Simulation summary

Within DFT-HSE06, a neutral Ge vacancy in Ti3GeO8 (P-4m2) (48-atom cell) is found to have a computed gap between filled and empty levels of 1.465 eV, a net spin moment of the cell of 4 μB and a largest spin moment on one atom of 0.817 μB. A substitutional Pt impurity at the Ge site in GST124 (R3m) (1 in 4) was studied in HISS, where its computed gap between filled and empty levels equals 0.128 eV. A substitutional Ga impurity at the Cd site in Cd2HgSeTe2 (Cmc2_1) (25% Ga) was studied in DFT (LDA), where its computed gap between filled and empty levels equals 0.000 eV. A neutral Al vacancy (site 3 of 4) in In2Al4N3P3 (P3m1) (48-atom cell) was studied in DFT-HSE06, where its computed gap between filled and empty levels equals 0.000 eV. Cs2SnCl4Br2 (I4/mmm) was studied in DFT-PBEsol, where its computed gap between filled and empty levels equals 1.959 eV. A neutral Ga vacancy in CrGaB2O6 (R-3) (40-atom cell) was studied in DFT-HSE06, where its computed gap between filled and empty levels equals 2.006 eV, its net spin moment of the cell equals 9 μB and its largest spin moment on one atom equals 2.881 μB. A neutral Se vacancy (next to 3 Ag and 1 Sn) in Ag2SnSe3 (Cm) (36-atom cell) was studied in DFT-PBEsol, where its computed gap between filled and empty levels equals 0.036 eV. A substitutional S impurity at the Te site (next to 2 Pb and 4 Sn) in PbSnSeTe (P2/m) (12.5% S) was studied in DFT-r2SCAN, where its computed gap between filled and empty levels equals 0.054 eV. A neutral Ge vacancy (site 8 of 11) in ordered Ge0.6875Si0.3125 (Cm) (48-atom cell) was studied in DFT (LDA), where its computed gap between filled and empty levels equals 0.000 eV. A neutral native Cd interstitial in Pb2CdSSe2 (Imm2) (30-atom cell) was studied in DFT (LDA), where its computed gap between filled and empty levels equals 0.000 eV. Within DFT-r2SCAN, a substitutional Se impurity at the Cl site (site 2 of 2) in thallium cadmium chloride (Imma) (1 in 18) is found to have a computed gap between filled and empty levels of 0.639 eV. A substitutional Ge impurity at the B site (site 2 of 2) in beta-NiB4O7 (6.25% Ge) was studied in DFT-HSE06, where its computed gap between filled and empty levels equals 0.546 eV, its net spin moment of the cell equals 7 μB and its largest spin moment on one atom equals 1.768 μB. A substitutional Si impurity at the N site (site 1 of 8) in ordered Sc0.5In0.5N (R3m) (1 in 24) was studied in r²SCAN+D3(BJ) (remark: doubtful: the cell isn't fully relaxed), where its computed gap between filled and empty levels equals 0.000 eV. A neutral Ga vacancy in Na2Ga2GeS6 (Fdd2) (44-atom cell) was studied in DFT-PBEsol, where its computed gap between filled and empty levels equals 0.436 eV. A neutral Ti vacancy in TiAl2Cl8 (C2/c) (44-atom cell) was studied in HSE06+D3(BJ), where its computed gap between filled and empty levels equals 0.805 eV, its net spin moment of the cell equals 4 μB and its largest spin moment on one atom equals 1.629 μB. A neutral Ta vacancy in ScHfTaO6 (P4_2nm) (36-atom cell) was studied in DD-RSH-CAM, where its computed gap between filled and empty levels equals 2.934 eV, its net spin moment of the cell equals 5 μB and its largest spin moment on one atom equals 1.315 μB. Ag2CdSnSe4 (Pm) was studied in r²SCAN+D3(BJ)-ATM, where its computed gap between filled and empty levels equals 0.000 eV. A substitutional Ti impurity at the In site (site 2 of 5) in In5AlP2As4 (P3m1) (5% Ti) was studied in DFT-PBEsol (remark: doubtful: the moment doesn't fit the electron count, so bands are partly filled on this k-mesh), where its computed gap between filled and empty levels equals 0.000 eV. Within DFT-r2SCAN, a neutral Mg vacancy (8-fold site) in MgCuAs (Pnma) (48-atom cell) is found to have a computed gap between filled and empty levels of 0.000 eV. In6N2P3As (Cm) was studied in DFT-r2SCAN, where its computed gap between filled and empty levels equals 0.000 eV. A substitutional Sb impurity at the S site in 1T-platinum disulfide (1 in 18) was studied in HSE06+D3(BJ), where its computed gap between filled and empty levels equals 0.000 eV. Within DFT-r2SCAN, a substitutional Fe impurity at the Al site in RuAl2 (Fddd) (1 in 32) is found to have a computed gap between filled and empty levels of 0.000 eV. Within DFT-HSE06, a substitutional Gd impurity at the Tb site in Ba2TbSbO6 (Fm-3m) (1 in 4) is found to have a computed gap between filled and empty levels of 4.456 eV, a net spin moment of the cell of 25 μB and a largest spin moment on one atom of 6.831 μB. Bi substituting for Te (6-fold site) in beta-As2Te3 (R-3m) (1 in 21) was studied in HSE06+D3(BJ), where its computed gap between filled and empty levels equals 0.000 eV. Within DFT-r2SCAN, a neutral Zn-on-Te antisite (site 2 of 3) in HgZn5S3Te3 (P3m1) (36-atom cell) (remark: doubtful: the moment doesn't fit the electron count, so bands are partly filled on this k-mesh) is found to have a computed gap between filled and empty levels of 0.000 eV. Within r²SCAN0, a substitutional Sn impurity at the vanadium site (site 2 of 2) in HfV2MoO10 (Pmn2_1) (1 in 4) is found to have a computed gap between filled and empty levels of 3.554 eV, a net spin moment of the cell of 1 μB and a largest spin moment on one atom of 0.850 μB. A substitutional Sn impurity at the Sb site (site 2 of 3) in ordered InAs0.4Sb0.6 (Cm) (1 in 9) was studied in optB88-vdW, where its computed gap between filled and empty levels equals 0.000 eV. A substitutional Sb impurity at the Se site in CuIn2AsSe2 (I-4m2) (1 in 10) was studied in DFT-HSE06, where its computed gap between filled and empty levels equals 0.000 eV. A substitutional Bi impurity at the P site in Ag3PSe4 (Pmn2_1) (1 in 4) was studied in M11, where its computed gap between filled and empty levels equals 4.385 eV. A substitutional Fe impurity at the Zn site (site 1 of 8) in zinc sulphide (P3m1) (1 in 24) was studied in DFT-HSE06, where its computed gap between filled and empty levels equals 3.210 eV, its net spin moment of the cell equals 4 μB and its largest spin moment on one atom equals 3.530 μB. Within DFT-HSE06, a neutral Cu interstitial in SrGeF6 (R-3) (32-atom cell) is found to have a computed gap between filled and empty levels of 2.860 eV, a net spin moment of the cell of 1 μB and a largest spin moment on one atom of 0.594 μB. Ag substituting for Ca (site 3 of 3) in CaGeO3 wollastonite (P-1) (1 in 6) was studied in DD-RSH-CAM, where its computed gap between filled and empty levels equals 4.509 eV, its net spin moment of the cell equals 1 μB and its largest spin moment on one atom equals 0.608 μB.